* 4H-GaN layer (d = 40 µm, doping N = 2·10¹⁵ cm⁻³): Band-to-band tunnelling model with HSE06 gap and PBE momentum matrix elements log10 of the tunnelling current at breakdown -17.9 A/cm²
* doped Ga4As3P layer (d = 0.5 µm, N = 1·10¹⁵ cm⁻³): VASP (mBJ) (remark: an upper limit) log10 of the tunnelling current at breakdown -20 A/cm²
* 10 um of 2H-AlN at a doping level of 6E16/cm3: Band-to-band tunnelling model with HSE06 gap and PBE momentum matrix elements log10 of the tunnelling current at breakdown -8.83 A/cm²
* 0.6 µm of GaP, doped to 1e15 cm⁻³: VASP (mBJ) (remark: an upper limit) log10 of the tunnelling current at breakdown -20 A/cm²
* doped Ga2AsP layer (d = 1.4 µm, N = 1·10¹⁵ cm⁻³): band-to-band tunnelling in the simulated diode, from HSE06-matched PBE bands (remark: an upper limit) log10 of the tunnelling current at breakdown -20 A/cm²
* doped AlIn3As3P layer (d = 0.5 µm, N = 1·10¹⁵ cm⁻³): band-to-band tunnelling in the simulated diode, from HSE06-matched PBE bands log10 of the tunnelling current at breakdown -5.21 A/cm²
* doped AlGaAsP layer (d = 1.5 µm, N = 1·10¹⁵ cm⁻³): VASP (PBE) (remark: an upper limit) log10 of the tunnelling current at breakdown -20 A/cm²
* 20 µm thick 3C-C layer with a doping concentration of 5 × 10¹⁵ cm⁻³: Band-to-band tunnelling model with HSE06 gap and PBE momentum matrix elements (remark: an upper limit) log10 of the tunnelling current at breakdown -20 A/cm²
* layer of wurtzite-phase BP 9 micrometres thick containing 2 × 10¹⁵ dopants per cubic centimetre: VASP (mBJ) (remark: an upper limit) log10 of the tunnelling current at breakdown -20 A/cm²
* doped (GeSi)(Si) layer (d = 0.8 µm, N = 2·10¹⁵ cm⁻³): VASP (PBE) (remark: an upper limit) log10 of the tunnelling current at breakdown -20 A/cm²
* 10-µm-thick 3C-BN drift layer with a doping concentration of 5 × 10¹⁶ cm⁻³: Quantum ESPRESSO (PBE) (remark: an upper limit) log10 of the tunnelling current at breakdown -20 A/cm²
* doped Al3InP4 layer (d = 0.6 µm, N = 1·10¹⁵ cm⁻³): band-to-band tunnelling in the simulated diode, from HSE06-matched PBE bands (remark: an upper limit) log10 of the tunnelling current at breakdown -20 A/cm²
* doped AlAs layer (d = 0.6 µm, N = 1·10¹⁵ cm⁻³): VASP (PBE) (remark: an upper limit) log10 of the tunnelling current at breakdown -20 A/cm²
* doped Al3GaAs4 layer (d = 1 µm, N = 1·10¹⁵ cm⁻³): band-to-band tunnelling in the simulated diode, from HSE06-matched PBE bands (remark: an upper limit) log10 of the tunnelling current at breakdown -20 A/cm²
* doped GeSi layer (d = 1.6 µm, N = 1·10¹⁵ cm⁻³): band-to-band tunnelling in the simulated diode, from HSE06-matched PBE bands (remark: an upper limit) log10 of the tunnelling current at breakdown -20 A/cm²
* 10-µm-thick 3C-AlGaN2 drift layer with a doping concentration of 1 × 10¹⁶ cm⁻³: Band-to-band tunnelling model with HSE06 gap and PBE momentum matrix elements log10 of the tunnelling current at breakdown -16 A/cm²